Formula & Space group & System & Functional & Remark & Principal ¹⁷⁷Hf hyperfine value (smallest in size) [MHz] & Principal ¹⁷⁷Hf hyperfine value (middle in size) [MHz] & Principal ¹⁷⁷Hf hyperfine value (largest in size) [MHz] \\
\hline
monoclinic hafnium oxide & No. 14 & Ti replacing Hf complexed with S replacing O, charge +1, spin 1/2, on the O site with 3 Hf at a mean 2.08 Å, about C1 symmetry, nucleus: Hf with 6 O at 2.03 to 2.21 Å and 1 S at 2.87 Å, 2.87 Å from the atom with the most spin & HSE06 hybrid DFT & this charge is never the stable one; the isotropic part lacks core polarization & 6.05 & 6.40 & 18.1 \\
HZO (HfZrO$_{4}$) & No. 7 & Ti replacing Hf complexed with F replacing O, polar orthorhombic phase, Hf and Zr in alternate (001) planes, charge +2, spin 1/2, on the O site with 1 Hf and 2 Zr at a mean 2.11 Å, about C1 symmetry, nucleus: Hf with 7 O at 2.11 to 2.22 Å, 2.16 Å from the atom with the most spin & HSE06 hybrid DFT & hardly checked against measurements for such a metal; the isotropic part lacks core polarization & -14.5 & -14.6 & -16.1 \\